Computed values

crystal  space group  case  method  remark  result
monoclinic ZrBaAs₂O₈  C2/m  -  r²SCAN  -  volume per atom 16.1 Å³/atom
beta-Ag₂Se  -  -  PET-OMAD-S (machine-learned potential)  without LO-TO splitting  ω_max(Γ) 186 cm⁻¹
α-Sn  Fd3̄m  +1% isotropic strain within the (111) plane  GFN1-xTB (tight binding)  -  E_strain 2.285 meV/atom; average in-plane normal stress (+ tensile, − compressive) 0.956 GPa
Ni2AuCd  P4/mmm  -0.5% uniaxial strain along [100]  HSEsol+SOC  -  calculated E_gap 0.00 eV
hexagonal Ga₂BaO₄  P6₃22  -  r²SCANh+SOC  -  calculated E_gap 4.53 eV
Pb3SnSTe3  R3m  -  GGA-PBEsol  without LO-TO splitting  ω_max(Γ) 181 cm⁻¹
orthorhombic PbSnSi₂O₈  Cmm2  -  HSE  -  ΔHf -1.83 eV per atom
tetragonal Pb₂MgS₂Se  I4/mmm  pressurized to 4 GPa  HSE  -  calculated Eg (direct) 1.540 eV